crystal, space group, case, functional, result
ZrTe5 (zirconium pentatelluride), Cmcm, "biaxial ε∥ = -3%, (001) plane", SCAN+rVV10, energy relative to the unstrained structure 11.19 meV atom⁻¹; average of the two in-plane principal stresses (tension taken as positive) -1.827 GPa
BaMg2Ag4 intermetallic, I4/mmm, -, SevenNet-0 (machine-learned potential), frequency of the lowest Γ-point optical mode (negative values denote imaginary frequencies) 46.81 cm^-1